DFT results

Task: estimate the r²SCAN result for BiAlTe₃(001) surface [P2₁/m] (t_film = 21.4 Å).
Answer: surface energy 0.31 J/m2

Q: What does LDA give for IrRhCoAl₃(110) surface [P4mm] (t_film = 6.2 Å) (remark: doubtful: it includes the strain energy of another functional's geometry)?
A: The surface energy is 2.58 J/m2.

Task: estimate the PET-MAD-S 1.6+D3(BJ) (machine-learned potential) result for Rb₂TeAt₆(101) surface [I4/m] (t_film = 20.2 Å).
Answer: surface energy 0.13 J/m2

Q: What does HSE12s give for the (100) surface of KAu3Sn3 [Pmmn] (11.6 Å film) (remark: doubtful: it includes the strain energy of another functional's geometry)?
A: The surface energy is 0.46 J/m2.

Q: What does HSE06 give for the (110) surface of V3Ir [Fm-3m] (10.5 Å film) (remark: doubtful: it includes the strain energy of another functional's geometry)?
A: The surface energy is 3.21 J/m2.

Q: What does r²SCAN give for the (100) surface of VAu [P21/m] (10.9 Å film)?
A: The surface energy is 1.45 J/m2.

Task: estimate the PBEsol+D3(BJ) result for Ag₂SnTe₃(010) surface [Fdd2] (t_film = 20.3 Å) (remark: doubtful: it includes the strain energy of another functional's geometry).
Answer: surface energy 0.54 J/m2

Task: estimate the PBEsol result for Mg₂PbS₃(112̄0) surface [P3̄m1] (t_film = 5.7 Å).
Answer: surface energy 0.84 J/m2

Q: What does optPBE-vdW give for Ag₇Cu(100) surface [Cmmm] (t_film = 19.4 Å) (remark: doubtful: it includes the strain energy of another functional's geometry)?
A: The surface energy is 1.06 J/m2.

Task: estimate the HSE12 result for HfAuIn(110) surface [I4/mmm] (t_film = 4.8 Å) (remark: doubtful: it includes the strain energy of another functional's geometry).
Answer: surface energy 1.27 J/m2

Task: estimate the PET-OMat-S (machine-learned potential) result for the (0001) surface of RhPd [P-3m1] (8.9 Å film).
Answer: surface energy 1.17 J/m2

Q: What does MACE-MPA-0 (machine-learned potential) give for the (11-20) surface of BeCdHgS3 [P3m1] (3.9 Å film)?
A: The surface energy is 0.10 J/m2.

Q: What does PBEsol give for CrMnAl(100) surface [I4mm] (t_film = 7.1 Å) (remark: doubtful)?
A: The surface energy is 3.06 J/m2.

Task: estimate the LDA result for the (110) surface of OsAl [Pm-3m] (12.7 Å film).
Answer: surface energy 2.86 J/m2

Task: estimate the PET-OMat-S (machine-learned potential) result for TiCoNiCu(110) surface [P4mm] (t_film = 4.2 Å).
Answer: surface energy 1.79 J/m2

Q: What does HSE06 give for MgPb₃S₂Se₂(101̄0) surface [R3̄m] (t_film = 5.9 Å)?
A: The surface energy is 0.38 J/m2.

Q: What does rev-vdW-DF2 give for Li₂O(001) surface [P4₂/mnm] (t_film = 18.4 Å) (remark: doubtful: it includes the strain energy of another functional's geometry)?
A: The surface energy is 1.28 J/m2.

Q: What does r²SCAN+rVV10 give for NbPt₆Ni₂(001) surface [C2/m] (t_film = 11.5 Å)?
A: The surface energy is 2.48 J/m2.

Q: What does HSE06 give for MgCdZn₃Te₅(100) surface [Imm2] (t_film = 4.4 Å)?
A: The surface energy is 0.22 J/m2.

Task: estimate the r²SCAN+SOC result for Ca₄Sb₂N(100) surface [I4/mmm] (t_film = 4.7 Å) (remark: doubtful: it includes the strain energy of another functional's geometry).
Answer: surface energy 0.73 J/m2

Task: estimate the HSE06 result for Mg₅Pd₄Sn(110) surface [P4/mmm] (t_film = 6.6 Å) (remark: doubtful: it includes the strain energy of another functional's geometry).
Answer: surface energy 1.02 J/m2

Task: estimate the PBEsol result for the (010) surface of Zr2CoGe2 [C2/m] (5.9 Å film).
Answer: surface energy 2.32 J/m2

Q: What does HISS give for CrNi₂(001) surface [I4/mmm] (t_film = 10.7 Å) (remark: doubtful: it includes the strain energy of another functional's geometry)?
A: The surface energy is 2.10 J/m2.

Task: estimate the HSE06 result for SrAgIn₂(112̄0) surface [R3̄m] (t_film = 9.3 Å) (remark: doubtful: it includes the strain energy of another functional's geometry).
Answer: surface energy 0.64 J/m2